At the DD-PBE0 on HSE06 geometries level, F<sub>O</sub>–Sc<sub>Hf</sub> in ordered Hf<sub>0.5</sub>Zr<sub>0.5</sub>O<sub>2</sub> in Pc (polar orthorhombic phase, Hf and Zr in alternate (001) planes, charge -1, spin 1/2, on the O site with 2 Hf and 1 Zr at a mean 2.11 Å, about C1 symmetry, nucleus: Sc with 6 O at 2.11 to 2.34 Å and 1 F at 2.13 Å, part of the defect, 3.97 Å from the atom with the most spin) (remark: transition-metal guests' couplings missed their lab check) shows an a<sub>iso</sub>(⁴⁵Sc) of 0.61 MHz and an anisotropic hyperfine constant b of ⁴⁵Sc (A∥ = a + 2b) of 0.27 MHz.